Q: What does HSE06 give for La3FeAl3Si2 in P31m?
A: The near-Fermi-level density of states (DOS, window half-width ≈ 0.4 eV) is 0.373 states/eV per atom.

Task: estimate the HSE06 result for substitutional Zn on the Cu site (Zn_Cu) in PtAgCuAl3 in Pmm2 (1 in 4).
Answer: near-Fermi-level density of states (DOS, window half-width ≈ 0.4 eV) 0.345 states/eV per atom

Task: estimate the HSE06 result for Rh2AsSb in P21/c.
Answer: near-Fermi-level density of states (DOS, window half-width ≈ 0.4 eV) 0.319 states/eV per atom

Task: estimate the AM05 result for RuIn2 in P4/mmm.
Answer: near-Fermi-level density of states (DOS, window half-width ≈ 0.4 eV) 0.480 states/eV per atom

Task: estimate the LDA result for a neutral native Al interstitial (Al_i) in HfRh2Al5 in I4/mmm (40-atom cell).
Answer: near-Fermi-level density of states (DOS, window half-width ≈ 0.4 eV) 0.333 states/eV per atom

Task: estimate the WC result for Ir2Al8Ge in C2/m.
Answer: near-Fermi-level density of states (DOS, window half-width ≈ 0.4 eV) 0.249 states/eV per atom

Task: estimate the BLYP result for substitutional Pt on the Co site (Pt_Co) in full-Heusler FeCo2Ge (1 in 16).
Answer: near-Fermi-level density of states (DOS, window half-width ≈ 0.4 eV) 1.201 states/eV per atom, net spin magnetization integrated over the cell 42.7 Bohr magnetons and maximum atom-resolved spin moment 2.764 Bohr magnetons

Q: What does BLYP give for Ba2Zn3HgAl2Ge2 in C2?
A: The near-Fermi-level density of states (DOS, window half-width ≈ 0.4 eV) is 0.318 states/eV per atom.